DFT results

compound, symmetry, case, functional, remark, result
HfZrS4, -, "sheet, +2% biaxial strain in its plane", DFT (PBEsol), -, hole conductivity effective mass (directional harmonic mean) 0.250 mₑ; strain energy per atom 8.079 meV/atom; mean normal membrane stress (tension positive) 1.771 N/m
HZO (HfZrO4), "P4/mmm, #123", at 2 GPa, DFT (PBE), doubtful, hole conductivity effective mass (directional harmonic mean) 0.715 mₑ
Mg4Al6O12S, I-43m, -, DFT (PBE), doubtful, hole conductivity effective mass (directional harmonic mean) 3.175 mₑ
YInGa2N4, R3m, -, DFT (PBEsol), doubtful, hole conductivity effective mass (directional harmonic mean) 0.765 mₑ
SrZnHf2O6, P4/mmm, -, DFT (PBEsol), doubtful, hole conductivity effective mass (directional harmonic mean) 1.500 mₑ
Ge4SSe2Te, Pm, +2% biaxial strain in the (001) plane, DFT (PBEsol), -, hole conductivity effective mass (directional harmonic mean) 0.468 mₑ
pyrochlore lutetium hafnate, "Fd-3m, #227", -, DFT (PBE), doubtful, hole conductivity effective mass (directional harmonic mean) 0.778 mₑ
Si2GeO6, "C222, #21", -2% biaxial strain in the (001) plane, DFT-LDA, doubtful, hole conductivity effective mass (directional harmonic mean) 2.362 mₑ